* CMgN2 (#166), point defect Pt(Mg), sublattice concentration 1/16: HSE06 energy of substitution 5.10 eV
* Mg4Pt2InAl (P-6m2), Zn substituting for In, 1 in 4: r2SCAN+SOC energy of substitution -0.02 eV
* titanium vanadium silicide (Ti3VSi8) (#5), point defect Al(Si) (site 5 of 6), sublattice concentration 1/24: rev-vdW-DF2 (remark: doubtful: it includes the strain energy of another functional's geometry) energy of substitution -0.06 eV
* lanthanum platinum arsenide (LaPtAs) (#194), point defect Al(Pt), sublattice concentration 1/8: r²SCAN energy of substitution 2.06 eV
* Y2Pd5Ag intermetallic (#139), point defect Cu(Ag), sublattice concentration 1/4: PBEsol energy of substitution 0.16 eV
* cadmium mercury telluride (CdHg2Te3) (#6), point defect Zn(Cd) (site 1 of 2), sublattice concentration 1/4: r2SCAN+SOC (remark: doubtful: it includes the strain energy of another functional's geometry) energy of substitution 0.09 eV
* vanadium niobium oxide (VNb4O12) (#1), point defect Mo(Nb) (site 2 of 4), sublattice concentration 1/8: r2SCAN+D3(BJ)-ATM energy of substitution 3.17 eV
* SrPtAl6 (P4/mmm), Cu substituting for Pt, 1 in 4: r²SCAN energy of substitution 2.47 eV
* Ni (#225), point defect Mg(Ni), sublattice concentration 1/27: r²SCAN (remark: doubtful: it includes the strain energy of another functional's geometry) energy of substitution 0.07 eV
* MgPtCuIn intermetallic (#216), point defect Co(Cu), sublattice concentration 1/8: r2SCAN+rVV10 energy of substitution 0.34 eV
* Mo2Se2Te4W (#187), point defect As(Te) (site 2 of 2), sublattice concentration 1/16: r²SCAN (remark: doubtful: it includes the strain energy of another functional's geometry) energy of substitution 0.72 eV
* Sc12GaAl3 intermetallic (#123), point defect Mn(Sc) (site 3 of 5), sublattice concentration 1/24: LDA (remark: doubtful: it includes the strain energy of another functional's geometry) energy of substitution 1.03 eV
* As2Bi4S3 (#164), point defect Ge(As), sublattice concentration 1/8: SG4 (remark: doubtful: it includes the strain energy of another functional's geometry) energy of substitution 1.11 eV
* Ga2AlAs3 (R3), Sn substituting for Al (site 1 of 2), 1 in 8: r²SCAN (remark: doubtful) energy of substitution 2.02 eV
* GeSc2SiV2 (#99), point defect Ga(Ge), sublattice concentration 1/4: r2SCAN+D3(BJ)-ATM energy of substitution 0.95 eV
* strontium calcium iridium oxide (Sr3CaIrO6) (#167), point defect P(O), sublattice concentration 1/24: PBEsol energy of substitution 4.98 eV
* α-As2Te3, point defect Cu(Te) (site 3 of 3), sublattice concentration 1/18: HSE06 (remark: doubtful: it includes the strain energy of another functional's geometry) energy of substitution 1.51 eV
* Ag2HgSnTe4 (I-42m), Cd substituting for Hg, 1 in 4: PET-MAD-S 1.6+D3(BJ) (machine-learned potential) energy of substitution -0.71 eV
* Al3As3InP (#25), point defect Zn(Al) (site 3 of 3), sublattice concentration 1/12: r2SCAN+D3(BJ)-ATM energy of substitution 1.40 eV
* indium gallium nitride (InGa3N4) (#25), point defect C(N) (next to 2 Ga and 2 In), sublattice concentration 1/16: r²SCAN energy of substitution 3.17 eV
* yttrium scandium aluminum nitride (YSc4AlN6) (#6), point defect Pb(Sc) (site 4 of 4), sublattice concentration 1/16: MACE-MPA-0 (machine-learned potential) energy of substitution 6.25 eV
* barium aluminum silicide (Ba5Al5Si) (#187), point defect Sr(Ba) (5-fold site), sublattice concentration 1/15: HSE06 (remark: doubtful: it includes the strain energy of another functional's geometry) energy of substitution -0.01 eV
* CaNbPd6 (P4/mmm), Mg substituting for Ca, 1 in 4: MACE-MPA-0 (machine-learned potential) energy of substitution 0.15 eV
* chalcopyrite As2SnZn, point defect Fe(Zn), sublattice concentration 1/8: HSE06 (remark: doubtful: it includes the strain energy of another functional's geometry) energy of substitution 0.61 eV